crystal; space group; functional; result
GeO4Ti; I-4m2, #119; r2SCAN; "volumetric mass density 4.628 g/cm^3; average nearest-neighbour interatomic distance 1.897 Å; mean bond length at the Ti site for 6-fold coordination 1.953 Å; mean bond length at the Ge site for 6-fold coordination 1.894 Å"
SrGa4Se7; C2/c; PBEsol; bulk elastic modulus 31 GPa